Simulation summary

At the RPBE//rev-vdW-DF2 level, the reaction Pt(CH3)2(cod)(g) + CH3CH(CH3)OH(g) → Pt(s) + CH3C(CH3)O(g) + 5 C2H2(g) + 5 H2(g) (cod: 1,5-cyclooctadiene) (remark: this method missed its lab check, putting depositions too far uphill) shows an electronic contribution to the reaction energy of 12.02 eV, a ΔG_rxn (200 °C, each gas at 1 bar) of 4.06 eV, a ΔG_rxn (300 °C, each gas at 1 bar) of 2.71 eV and a ΔG_rxn (400 °C, each gas at 1 bar) of 1.35 eV. At the r²SCAN+rVV10//rev-vdW-DF2 level, the reaction 5 MoCl5(g) + 37/4 SiH2Cl2(g) → Mo5Si3(s) + 25/4 SiCl4(g) + 37/2 HCl(g) (remark: this method missed its lab check, putting depositions too far uphill) shows an electronic contribution to the reaction energy of -5.35 eV, a ΔG_rxn (200 °C, each gas at 1 bar) of -10.79 eV, a ΔG_rxn (300 °C, each gas at 1 bar) of -11.86 eV and a ΔG_rxn (400 °C, each gas at 1 bar) of -12.92 eV. According to rev-vdW-DF2, the reaction Ni(iPr-amd)2(g) + 2 SiH4(g) → NiSi2(s) + 2 CH3CH(CH3)NCHCH3(g) + 2 CH3CHCH2(g) + H2(g) + 2 NH3(g) (iPr-amd: N,N'-diisopropylacetamidinate) (remark: this method missed its lab check, putting depositions too far uphill) has an electronic contribution to the reaction energy of -1.72 eV, a ΔG_rxn (200 °C, each gas at 1 bar) of -4.85 eV, a ΔG_rxn (300 °C, each gas at 1 bar) of -5.52 eV and a ΔG_rxn (400 °C, each gas at 1 bar) of -6.18 eV. At the optB88-vdW//rev-vdW-DF2 level, the reaction 2 Co(acac)3(g) + 11 Si2Cl6(g) → Co2Si(s) + 21 SiCl2(g) + 9 C2H2(g) + 12 CO(g) + 24 HCl(g) (acac: acetylacetonate) (remark: this method missed its lab check, putting depositions too far uphill) shows an electronic contribution to the reaction energy of 88.28 eV, a ΔG_rxn (200 °C, each gas at 1 bar) of 42.50 eV, a ΔG_rxn (300 °C, each gas at 1 bar) of 34.14 eV and a ΔG_rxn (400 °C, each gas at 1 bar) of 25.83 eV. According to optB88-vdW//rev-vdW-DF2, the reaction RuCp2(g) → Ru(s) + 5 C2H2(g) (remark: this method missed its lab check, putting depositions too far uphill) has an electronic contribution to the reaction energy of 10.19 eV, a ΔG_rxn (200 °C, each gas at 1 bar) of 6.36 eV, a ΔG_rxn (300 °C, each gas at 1 bar) of 5.65 eV and a ΔG_rxn (400 °C, each gas at 1 bar) of 4.94 eV. According to r²SCAN+rVV10//rev-vdW-DF2, the overall reaction MoCl₄(g) + 4 SiH₃N(CH₃)₂(g) = MoSi₂(s) + 4 CH₃NCH₂(g) + 2 SiCl₂(g) + 8 H₂(g) (remark: this method missed its lab check, putting depositions too far uphill) has an electronic contribution to the reaction energy of 5.71 eV, a ΔG_rxn (200 °C, each gas at 1 bar) of -0.61 eV, a ΔG_rxn (300 °C, each gas at 1 bar) of -1.71 eV and a ΔG_rxn (400 °C, each gas at 1 bar) of -2.82 eV. According to rev-vdW-DF2, the reaction MoCp2Cl2(g) + 4 Zn(C2H5)2(g) → Mo(s) + 2 Zn(C2H5)Cl(g) + 2 Zn(g) + 2 CpH(g) + 6 C2H4(g) + 2 H2(g) (remark: this method missed its lab check, putting depositions too far uphill) has an electronic contribution to the reaction energy of 5.06 eV, a ΔG_rxn (200 °C, each gas at 1 bar) of -1.61 eV, a ΔG_rxn (300 °C, each gas at 1 bar) of -2.83 eV and a ΔG_rxn (400 °C, each gas at 1 bar) of -4.04 eV. At the r²SCAN+rVV10//rev-vdW-DF2 level, the reaction TaH3Cp2(g) + 2 SiH4(g) → TaSi2(s) + 2 CpH(g) + 9/2 H2(g) (remark: this method missed its lab check, putting depositions too far uphill) shows an electronic contribution to the reaction energy of -0.42 eV, a ΔG_rxn (200 °C, each gas at 1 bar) of -2.56 eV, a ΔG_rxn (300 °C, each gas at 1 bar) of -2.99 eV and a ΔG_rxn (400 °C, each gas at 1 bar) of -3.42 eV. At the optB88-vdW//rev-vdW-DF2 level, the reaction Ir(C2H4)2(acac)(g) + 2 N2H4(g) → Ir(s) + 3/2 C2H4(g) + 4 HCN(g) + 2 CO(g) + 13/2 H2(g) (acac: acetylacetonate) (remark: this method missed its lab check, putting depositions too far uphill) shows an electronic contribution to the reaction energy of 7.11 eV, a ΔG_rxn (200 °C, each gas at 1 bar) of -2.21 eV, a ΔG_rxn (300 °C, each gas at 1 bar) of -3.76 eV and a ΔG_rxn (400 °C, each gas at 1 bar) of -5.32 eV. According to rev-vdW-DF2, the reaction Mo(CO)6(g) + NH3(g) → MoN(s) + 6 CO(g) + 3/2 H2(g) (remark: this method missed its lab check, putting depositions too far uphill) has an electronic contribution to the reaction energy of 4.78 eV, a ΔG_rxn (200 °C, each gas at 1 bar) of 0.60 eV, a ΔG_rxn (300 °C, each gas at 1 bar) of -0.14 eV and a ΔG_rxn (400 °C, each gas at 1 bar) of -0.87 eV. According to rev-vdW-DF2, the reaction 2 Ni(iPr-amd)2(g) + SiCl4(g) + 8 H2(g) → Ni2Si(s) + 4 CH3CH(CH3)NCHCH3(g) + 4 CH3CHCH2(g) + 4 HCl(g) + 4 NH3(g) (iPr-amd: N,N'-diisopropylacetamidinate) (remark: this method missed its lab check, putting depositions too far uphill) has an electronic contribution to the reaction energy of 0.76 eV, a ΔG_rxn (200 °C, each gas at 1 bar) of -4.22 eV, a ΔG_rxn (300 °C, each gas at 1 bar) of -5.36 eV and a ΔG_rxn (400 °C, each gas at 1 bar) of -6.45 eV. At the RPBE//rev-vdW-DF2 level, the reaction 2 Ru(Me-amd)2(CO)2(g) + 3 SiH3CH3(g) → Ru2Si3(s) + 4 CH3NCCH2(g) + 3/2 C2H2(g) + 4 HCN(g) + 4 CO(g) + 27/2 H2(g) (Me-amd: N,N'-dimethylacetamidinate) (remark: this method missed its lab check, putting depositions too far uphill) shows an electronic contribution to the reaction energy of 17.52 eV, a ΔG_rxn (200 °C, each gas at 1 bar) of 0.26 eV, a ΔG_rxn (300 °C, each gas at 1 bar) of -2.72 eV and a ΔG_rxn (400 °C, each gas at 1 bar) of -5.72 eV.